Computed values

Crystal & Space group & System & Functional & Surface energy σ [J m-2] \\
\hline
Ti2NbBi & P42/mmc & (112) surface & LDA & 1.60 \\
Y2Ti2Co15 & R-3m & (01-12) surface & r2SCAN & 2.12 \\